Simulation summary

Rh2 Sr1 (P6_3/mmc) / r2SCAN meta-GGA / reflectivity (450 nm): 55 % / reflectivity (550 nm): 57 % / reflectivity (633 nm): 60 % / reflectivity (650 nm): 61 %
Ga1 Ge1 Mn2 Ru4 (R-3m) / r2SCAN meta-GGA / heat of formation: -0.4 eV atom⁻¹
Bi6 O12 U1 (R-3) / r2SCAN meta-GGA / calculated band gap: 1.9 eV
Y2MgPd9 (P4/mmm) / r2SCAN meta-GGA / electric field gradient Vzz at Mg: -0.08 ×10²¹ V/m² / Mg-site field-gradient asymmetry parameter: 0.00 / size of the Mg NMR quadrupolar coupling CQ: 0.382 MHz / maximum magnesium nuclear quadrupole resonance (NQR) frequency: 0.115 MHz
Rb2NaBiBr6 (P21/c) / r²SCAN+rVV10 / V/N: 34 Å³ per atom
Fe1 Rh7 (Fm-3m) / r2SCAN meta-GGA / average volume of iron atoms by Bader partitioning: 9.9 Å3 / average volume of rhodium atoms by Bader partitioning: 14.1 Å3
C2 S1 Zr3 (P6_3/mmc) / r2SCAN meta-GGA / reflectivity (450 nm): 34 % / reflectivity (550 nm): 43 % / reflectivity (633 nm): 50 % / reflectivity (650 nm): 50 %
Ba2 Br1 Cl3 (P-4m2) / r²SCAN+rVV10 / calculated Eg^dir: 5.57 eV